Simulation summary

Ca₂LaInTe₄ (P2/m, #10)
functional: r²SCAN+rVV10
average partial charge on calcium by Bader partitioning: 1.47 e
average partial charge on lanthanum by Bader partitioning: 1.74 e
average partial charge on indium by Bader partitioning: 0.50 e
average partial charge on tellurium by Bader partitioning: -1.30 e

YFe₂Co (R3̄m, #166)
functional: r2SCAN
average partial charge on yttrium by Bader partitioning: 1.51 e
average partial charge on iron by Bader partitioning: -0.41 e
average partial charge on cobalt by Bader partitioning: -0.70 e

FeB₄ (Pnnm, #58)
functional: r2SCAN
average partial charge on iron by Bader partitioning: 0.52 e
average partial charge on boron by Bader partitioning: -0.13 e

Y₈Pt₃PTe₄ (R3̄m, #166)
functional: r²SCAN+rVV10
average partial charge on yttrium by Bader partitioning: 1.77 e
average partial charge on platinum by Bader partitioning: -2.20 e
average partial charge on phosphorus by Bader partitioning: -1.98 e
average partial charge on tellurium by Bader partitioning: -1.39 e

NiRh₄Ge₂ (R3̄m, #166)
functional: r2SCAN
average partial charge on nickel by Bader partitioning: 0.31 e
average partial charge on rhodium by Bader partitioning: -0.32 e
average partial charge on germanium by Bader partitioning: 0.49 e

K₄La₃US₈ (R3̄m, #166)
functional: r²SCAN+rVV10
average partial charge on potassium by Bader partitioning: 0.81 e
average partial charge on lanthanum by Bader partitioning: 1.90 e
average partial charge on uranium by Bader partitioning: 1.97 e
average partial charge on sulfur by Bader partitioning: -1.36 e

C8H12BGaIN4S2 (C2/m)
functional: r²SCAN+rVV10
average partial charge on iodine by Bader partitioning: -0.51 e

C₂₁H₁₂OS₂ (P2/c, #13)
functional: r²SCAN+rVV10
average partial charge on carbon by Bader partitioning: -0.01 e
average partial charge on hydrogen by Bader partitioning: 0.06 e
average partial charge on oxygen by Bader partitioning: -1.18 e
average partial charge on sulfur by Bader partitioning: 0.39 e

RbMnBr₂F (P4/mmm, #123)
functional: r²SCAN+U+rVV10
average partial charge on rubidium by Bader partitioning: 0.84 e
average partial charge on manganese by Bader partitioning: 1.50 e
average partial charge on bromine by Bader partitioning: -0.76 e
average partial charge on fluorine by Bader partitioning: -0.83 e

C₇H₃NO₅W (P2₁/c, #14)
functional: r²SCAN+rVV10
average partial charge on tungsten by Bader partitioning: 1.70 e
average partial charge on carbon by Bader partitioning: 0.77 e
average partial charge on oxygen by Bader partitioning: -1.20 e
average partial charge on nitrogen by Bader partitioning: -1.42 e
average partial charge on hydrogen by Bader partitioning: 0.11 e

LaAu2InGa (P4/nmm)
functional: r2SCAN
average partial charge on lanthanum by Bader partitioning: 1.62 e
average partial charge on gold by Bader partitioning: -1.13 e
average partial charge on indium by Bader partitioning: 0.34 e
average partial charge on gallium by Bader partitioning: 0.30 e

Ti₄Sn₂BN (P3̄m1, #164)
functional: r2SCAN
average partial charge on titanium by Bader partitioning: 1.42 e
average partial charge on tin by Bader partitioning: -0.88 e
average partial charge on boron by Bader partitioning: -1.96 e
average partial charge on nitrogen by Bader partitioning: -1.96 e

RbCuUS₃ (Cmcm, #63)
functional: r2SCAN
average partial charge on rubidium by Bader partitioning: 0.84 e
average partial charge on copper by Bader partitioning: 0.45 e
average partial charge on uranium by Bader partitioning: 2.08 e
average partial charge on sulfur by Bader partitioning: -1.12 e

Zn3InGaO6 (R3m)
functional: r2SCAN
average partial charge on zinc by Bader partitioning: 1.30 e
average partial charge on indium by Bader partitioning: 1.95 e
average partial charge on gallium by Bader partitioning: 1.97 e
average partial charge on oxygen by Bader partitioning: -1.30 e

NaZnVF₆ (P3̄1c, #163)
functional: r²SCAN+U
average partial charge on sodium by Bader partitioning: 0.92 e
average partial charge on zinc by Bader partitioning: 1.51 e
average partial charge on vanadium by Bader partitioning: 2.12 e
average partial charge on fluorine by Bader partitioning: -0.76 e

RhIrAsO₆ (P3̄1c, #163)
functional: r2SCAN
average partial charge on rhodium by Bader partitioning: 1.51 e
average partial charge on iridium by Bader partitioning: 1.83 e
average partial charge on arsenic by Bader partitioning: 2.77 e
average partial charge on oxygen by Bader partitioning: -1.02 e